- CuOsF6 in P-31c, Os-189 Mossbauer data: r²SCAN quadrupole coupling (Os) 3.66 mm/s, field gradient Vzz (Os) 5.15 ×10²¹ V/m², field gradient's asymmetry (Os) 0.00
- ZrTaOs in Imma, Os-189 Mossbauer data: r²SCAN quadrupole coupling (Os) 15.50 mm/s, field gradient Vzz (Os) 21.8 ×10²¹ V/m², field gradient's asymmetry (Os) 0.90
- Na2CaOsCl8 in P2/m, 189Os Mössbauer spectrum: r²SCAN+rVV10 quadrupole coupling (Os) 22.55 mm/s, field gradient Vzz (Os) 31.7 ×10²¹ V/m², field gradient's asymmetry (Os) 0.07
- K3Os(SO2)(CN)4·H2O in P-1, 189Os Mössbauer spectrum: r²SCAN+rVV10 quadrupole coupling (Os) 26.32 mm/s, field gradient Vzz (Os) 37.0 ×10²¹ V/m², field gradient's asymmetry (Os) 0.99